Simulation summary

According to rev-vdW-DF2//r2SCAN+rVV10, the etch step (*O)SiF3 + HF(g) + HF(g) → *OH + HF(g) + SiF4(g) (HF breaking the last Si-O back bond, with a second HF as the proton's relay; once the site has reacted with 2 HF) on α-cristobalite SiO2(101) with 4.9 NH2 per nm² (1.63 nm² cell) (remark: not checked against measurements; the surface is metastable, as it has a lower form) has an overall reaction energy (isolated reactants to isolated products) of 0.09 eV, a reaction energy ΔE at the most favourable site found (isolated reactants to isolated products) of -0.08 eV and a reaction energy from separated reactants to adsorbed products of -0.91 eV.
According to optB88-vdW//rev-vdW-DF2, PtI₂(ads) → PtI(ads) + I(ads) on the Pt(111) surface (remark: this method puts whole depositions too far uphill) has a reaction energy at infinite separation of the adsorbed species of 0.06 eV.
According to optB88-vdW//rev-vdW-DF2, the reaction CH3C(O)CHC(CH2)O* → CH3C(O)CHCCH2* + O* on Si-terminated IrSi(011) (axes b < a < c) precovered with 2.5 OH per nm² (1.57 nm² cell) (remark: not checked against measurements) has a reaction energy at infinite separation of the adsorbed species of 0.73 eV.
At the rev-vdW-DF2 level, the reaction Al(N(CH3)2)3Cl* → Al(N(CH3)2)2Cl* + N(CH3)2* on Al/Cu-terminated η2-CuAl(001) (axes b < c < a) (remark: this method puts whole depositions too far uphill) shows a reaction energy at infinite separation of the adsorbed species of -0.24 eV.